Ruddlesden-Popper Sr3Fe2O6: calculated and measured properties

Thermal expansion at 300 K
- calculated, r2SCAN+U, quasi-harmonic to first order: 11.8 10⁻⁶/K
- calculated, r2SCAN+U: 12.6 10⁻⁶/K
- lab: 20 10⁻⁶/K (Ruddlesden-Popper, 298 to 1173 K, oxygen-excess)

Formation energy
- calculated, r²SCAN: -2.52 eV/atom
- calculated, r2SCAN+U+rVV10: -2.566 eV/atom
- calculated, HSE: -2.42 eV/atom
- calculated, PBE+U: -2.551 eV/atom
- calculated, r2SCAN+U: -2.55 eV/atom
- calculated, r2SCAN+rVV10: -2.578 eV/atom
- lab: -684.6 kcal/mol, or -2.699 eV/atom (formation enthalpy, 298 K)